We ran r2SCAN+rVV10 on a slab model of the orthorhombic Pca21 HfO2 (010) surface (free-standing, 6 cation layers) (P ∥ c, 2 × (O → NH) per face, 26 Å² cell) (remark: not checked against measurements) and found that its ⟨M–N⟩ bond length of 4-coordinated surface N atoms is 2.13 Å, its average Bader charge of surface N_4c is -1.66 e, its avg. M–NH2 bond length (surface NH2, bound to 2 cations) is 2.40 Å, its avg. NH2 Bader charge (at the surface, bound to 2 cations) is -0.66 e, its ⟨M–O⟩ bond length of 2-coordinated surface O atoms is 2.03 Å and its average Bader charge of surface O_2c is -1.31 e.